Simulation summary

r2SCAN+rVV10 predicts that the point defect Zn_Sn (site 1 of 2) in CrPd12Sn3 in P4/mmm (1/6 substitution) has a near-Fermi-level density of states (DOS, window half-width ≈ 0.4 eV) of 0.719 states/eV per atom, a degree of spin polarisation around EF of 23.86 %, a total spin magnetic moment of the cell of 6.176 μ_B and a highest spin moment of any atom of 3.430 μ_B.

r2SCAN predicts that the point defect Br_Te in Ag2In2Se3Te in C2 (1/4 substitution) has a cell length a of 13.63 Å, a lattice parameter b of 6.207 Å, a c of 6.274 Å, an average nearest-neighbor distance at the 4-coordinate dopant site of 2.944 Å and a change in average atomic volume of 0.727 %.

HSE06 gives Mg3RhPt2In3 in P-62m (remark: doubtful: it includes the strain energy of another functional's geometry) a ΔEf of -0.6 eV atom⁻¹.

r2SCAN predicts that BaFe2Si2(101) surface in I4/mmm (7.6-Å-thick slab) (remark: doubtful: the reference from which the result counts may be unsound) has a surface energy per unit area of 0.5 J/m2.